low-density amorphous SiO<sub>2</sub>, reaction Si-O + NH3 → Si-NH2 + H-O of one molecule with one Si-O bond, at the top of the reaction barrier for one typical 1.61 Å bond, first shell of attacked Si: 4 O, of departing O: 2 Si, starting angle at O 146° by r2SCAN+rVV10 (remark: the glass is a bond-switching model) -> distance between the attacked Si and the leaving O 2.18 Å, Si–N_mol distance at the attacked Si 1.80 Å, interatomic distance between the reacting molecule's N and the migrating H 1.58 Å, O···H distance (leaving atom to transferred atom) 1.02 Å
amorphous SiOₓ with x = 1.75 (modelled as Si40O70), reaction Si-O + HCl → Si-Cl + H-O of one molecule with one Si-O bond, at one 1.63 Å bond picked as typical, with the attacked Si bonded to 4 O, and the leaving O to 2 Si at an angle of 137° to the bond, at the transition state by r2SCAN+rVV10 (remark: the glass is a bond-switching model) -> distance between the attacked Si and the leaving O 1.85 Å, Si–Cl_mol distance at the attacked Si 2.43 Å, interatomic distance between the reacting molecule's Cl and the migrating H 1.83 Å, O···H distance (leaving atom to transferred atom) 1.03 Å